Simulation summary

crystal & system & functional & remark & result \\
\hline
hydroxylated (001) surface of anatase TiO$_{2}$ with 4.7 terminal OH groups per nm² & O atom (in C8H19O3Ti; bonded to H and Ti, and to Ti of the surface; donating an H bond to O) of the adsorbed product of the step O-Ti(OtBu)3* + H2O → O-Ti(OH)(OtBu)2* + tBuOH (earlier: Ti(OtBu)4 binds at O-H and loses OtBu as tBuOH), adsorbate coverage of 0.78 per nm² & HSE06 ΔSCF on r2SCAN+rVV10 geometries & its lab check passed, but had no case like this; the real surface's full reconstruction is left out; the product may have lower forms & O 1s core-level binding energy (CLBE, from the surface's pre-adsorption vacuum level, aligned to one measured peak) 537.00 eV; binding energy offset of the oxygen 1s photoemission peak from the substrate's own peak 1.25 eV \\
hydroxylated hexagonal La$_{2}$O$_{3}$(0001) with a surface OH concentration of 10.0 × 10¹⁴ cm⁻² & surface O atom (bonded to 3 La, and to Ti of the adsorbate; 1.0 Å below the adsorbate-free surface's top heavy atom) beside the adsorbed product of the step O-H* + TiCl4 → O-TiCl3* + HCl, adsorbate coverage of 0.83 per nm² & r2SCAN ΔSCF on r2SCAN+rVV10 geometries & its lab check passed, but had no case like this; one of several forms of this termination; the surface is metastable, as it has a lower form; the product may have lower forms; a little less sure, as it converged slowly & O 1s core-level binding energy (CLBE, from the surface's pre-adsorption vacuum level, aligned to one measured peak) 533.53 eV \\
AlN(0001) with 0.75 ML OH and 0.25 ML H$_{2}$O together capping every top Al atom & surface O atom (bonded to H and Al; accepting an H bond from O, donating an H bond to Cl; 0.1 Å below the adsorbate-free surface's top heavy atom) beside reacted SiH2Cl2 (split into ClH2Si (on O) and Cl (with no bond to the surface)), adsorbate coverage of 1.00 per nm² & PBEsol ΔSCF on r2SCAN+rVV10 geometries & its lab check passed, but had no case like this; the slab has an unscreened polarization field; the surface is metastable, as it has a lower form; the slab's own field lowers the top's lines by roughly 0.55 eV against the substrate's; other products may be lower & O 1s core-level binding energy (CLBE, from the surface's pre-adsorption vacuum level, aligned to one measured peak) 535.95 eV \\
hydroxylated monoclinic HfO2(-111), with 2.3 terminal OH and 2.3 bridging OH per nm² & surface O atom (bonded to 3 Hf, and to Hf of the adsorbate; 1.0 Å below the adsorbate-free surface's top heavy atom) beside the adsorbed product of the step O-H* + O-Hf(OtBu)3* → (O)2Hf(OtBu)2* + tBuOH (earlier: Hf(OtBu)4 binds at O-H and loses OtBu as tBuOH), coverage 0.76 per nm² & r2SCAN ΔSCF on r2SCAN+rVV10 geometries & its lab check passed, but had no case like this; the product may have lower forms & O 1s core-level binding energy (CLBE, from the surface's pre-adsorption vacuum level, aligned to one measured peak) 535.35 eV; binding energy offset of the oxygen 1s photoemission peak from the substrate's own peak 0.14 eV; initial-state contribution to the substrate-referenced oxygen 1s binding-energy shift 0.17 eV; final-state component of the O 1s CLS (referenced to the substrate line) -0.03 eV \\
(2×2)-O/Ru(0001) (0.25 ML, hcp hollow) & surface O atom (bonded to Ru, and to C of the adsorbate; 0.8 Å above the adsorbate-free surface's top heavy atom) beside reacted dicobalt hexacarbonyl tert-butylacetylene (split into C12H9Co2O6 (on O and Ru) and H (on Ru)), adsorbate coverage of 0.57 per nm² & PBEsol ΔSCF on r2SCAN+rVV10 geometries & its lab check passed, but had no case like this; other products may be lower & O 1s binding energy (referenced to the Fermi level, calibrated to one measured line) 530.80 eV \\
wurtzite (B4) ZnO with a bare (10$\bar{1}$0) surface & surface O atom (bonded to 3 Zn, and to Ti of the adsorbate; level with the adsorbate-free surface's top heavy atom; one of 2 alike) beside the adsorbed product of the step Ti(OiPr)4 → Ti(OiPr)3* + OiPr*, adsorbate coverage of 0.75 per nm² & r2SCAN ΔSCF on r2SCAN+rVV10 geometries & its lab check passed, but had no case like this; the product may have lower forms & O 1s core-level binding energy (CLBE, from the surface's pre-adsorption vacuum level, aligned to one measured peak) 535.57 eV; binding energy offset of the oxygen 1s photoemission peak from the substrate's own peak 0.10 eV; initial-state contribution to the substrate-referenced oxygen 1s binding-energy shift 0.24 eV; final-state component of the O 1s CLS (referenced to the substrate line) -0.14 eV \\
hydroxylated ($\bar{1}$11) surface of monoclinic ZrO$_{2}$ with 4.5 bridging OH groups per nm² & O atom (bonded to C and Si, and to Zr of the surface; accepting an H bond from O) of intact adsorbed SiMe3(OEt), adsorbate coverage of 0.75 per nm² & PBEsol ΔSCF on r2SCAN+rVV10 geometries & its lab check passed, but had no case like this; a bond of the surface opens & O 1s core-level binding energy (CLBE, from the surface's pre-adsorption vacuum level, aligned to one measured peak) 537.73 eV; binding energy offset of the oxygen 1s photoemission peak from the substrate's own peak 2.90 eV \\
clean (010) surface of β-Ga$_{2}$O$_{3}$ & O atom (in ClMoO2; bonded to Mo) of reacted MoO2Cl2 (split into ClMoO2 (on Ga and O) and Cl (on Ga)), adsorbate coverage of 0.73 per nm² & HSE06 ΔSCF on r2SCAN+rVV10 geometries & its lab check passed, but had no case like this; the surface is metastable, as it has a lower form; other products may be lower; less sure, as electrons probably drifted into a level that the hole pulls down & O 1s core-level binding energy (CLBE, from the surface's pre-adsorption vacuum level, aligned to one measured peak) 537.00 eV; binding energy offset of the oxygen 1s photoemission peak from the substrate's own peak 0.71 eV \\
α-cristobalite SiO2(101) with 4.9 single silanols per nm² & surface O atom (bonded to Si, and to Sb of the adsorbate; 0.4 Å below the adsorbate-free surface's top heavy atom) beside the adsorbed product of the step O-Sb(NMe2)2* + H2S → O-Sb(NMe2)(SH)* + HNMe2 (earlier: Sb(NMe2)3 binds at O-H and loses NMe2 as HNMe2), coverage 0.61 per nm² & r2SCAN ΔSCF on r2SCAN+rVV10 geometries & its lab check passed, but had no case like this; the product may have lower forms; less sure, as electrons probably drifted into a level that the hole pulls down & O 1s core-level binding energy (CLBE, from the surface's pre-adsorption vacuum level, aligned to one measured peak) 536.83 eV; binding energy offset of the oxygen 1s photoemission peak from the substrate's own peak -1.14 eV; final-state component of the O 1s CLS (referenced to the substrate line) -0.80 eV \\
clean NiSi(010) slab (Miller indices referred to the Pnma cell with b shortest) & O atom (bonded to C and Al, and to Si of the surface) of intact adsorbed AlMe2(OiPr), adsorbate coverage of 0.44 per nm² & RPBE ΔSCF on r2SCAN+rVV10 geometries & its lab check passed, but had no case like this; the thin slab distorts; the surface is metastable, as it has a lower form; at best metastable, as a reacted form is lower & O 1s binding energy (referenced to the Fermi level, calibrated to one measured line) 532.53 eV \\
H–Ge(111) (one Ge–H bond per top-layer atom) & O atom (in ClMoO2; bonded to Mo; one of 2 alike) of the adsorbed product of the step Ge-H* + MoO2Cl2 → Ge-MoO2Cl* + HCl, adsorbate coverage of 0.80 per nm² & HSE06 ΔSCF on r2SCAN+rVV10 geometries & its lab check passed, but had no case like this; the product may have lower forms; less sure, as electrons probably drifted into a level that the hole pulls down & O 1s core-level binding energy (CLBE, from the surface's pre-adsorption vacuum level, aligned to one measured peak) 535.27 eV \\
GaN(0001) with 0.75 ML OH and 0.25 ML H$_{2}$O together capping every top Ga atom & surface O atom (bonded to Mo of the adsorbate; accepting an H bond from O; 1.6 Å above the adsorbate-free surface's top heavy atom) beside reacted MoF6 (turned into F6MoO (with O from the slab, on Ga)), adsorbate coverage of 0.95 per nm² & r2SCAN ΔSCF on r2SCAN+rVV10 geometries & its lab check passed, but had no case like this; the slab has an unscreened polarization field; the surface is metastable, as it has a lower form; the slab's own field lowers the top's lines by roughly 0.2 eV against the substrate's; other products may be lower; less sure, as electrons probably drifted into a level that the hole pulls down & O 1s core-level binding energy (CLBE, from the surface's pre-adsorption vacuum level, aligned to one measured peak) 536.97 eV \\
In$_{2}$O$_{3}$(111) (bixbyite, clean surface) & surface O atom (bonded to 3 In, and to Hf of the adsorbate; 0.2 Å below the adsorbate-free surface's top heavy atom; one of 3 alike) beside reacted HfCl4 (split into Cl3Hf (on In and O) and Cl (on In)), adsorbate coverage of 0.56 per nm² & HSE06 ΔSCF on r2SCAN+rVV10 geometries & its lab check passed, but had no case like this; other products may be lower & O 1s core-level binding energy (CLBE, from the surface's pre-adsorption vacuum level, aligned to one measured peak) 535.29 eV; binding energy offset of the oxygen 1s photoemission peak from the substrate's own peak 0.39 eV \\
hydroxylated α-Al2O3(0001), with 15.3 bridging OH per nm² & O atom (in a molecule with no bond to the surface; bonded to H and C; donating an H bond to O) of intact adsorbed tBuCOOH, coverage 0.73 per nm² & r2SCAN ΔSCF on r2SCAN+rVV10 geometries & - & O 1s core-level binding energy (CLBE, from the surface's pre-adsorption vacuum level, aligned to one measured peak) 537.37 eV; binding energy offset of the oxygen 1s photoemission peak from the substrate's own peak 3.13 eV; initial-state contribution to the substrate-referenced oxygen 1s binding-energy shift 2.47 eV; final-state component of the O 1s CLS (referenced to the substrate line) 0.66 eV \\
bare Al(111) surface & O atom (in C12H10Co2O6; bonded to C; one of 4 alike) of reacted dicobalt hexacarbonyl tert-butylacetylene (rearranged), adsorbate coverage of 0.91 per nm² & PBEsol ΔSCF on r2SCAN+rVV10 geometries & its lab check passed, but had no case like this; other products may be lower & O 1s binding energy (referenced to the Fermi level, calibrated to one measured line) 532.93 eV \\
TiN(111), with a full layer of NH in the places of the next N & O atom (bonded to Ru; accepting an H bond from N; one of 2 alike) of intact adsorbed RuO4, coverage 1.08 per nm² & r2SCAN ΔSCF on r2SCAN+rVV10 geometries & its lab check passed, but had no case like this; an idealized termination; a bond of the surface opens & O 1s binding energy (referenced to the Fermi level, calibrated to one measured line) 529.43 eV \\